Ir6Pt2B8IBr2 (#2), (001) slab | r2SCAN | E_vac − EF 5.56 eV
Mn2FeN3 (#194), (10-10) slab | r2SCAN | E_vac − EF 4.24 eV